At the rev-vdW-DF2 level, AlH3(N(CH3)3) adsorbed on Al/Sc-terminated Al3Sc(111) precovered with 2.5 acac per nm² (2.03 nm² cell, acac: acetylacetonate) (remark: it may split as it lands) shows a longest Al-H bond length within the adsorbate of 1.72 Å.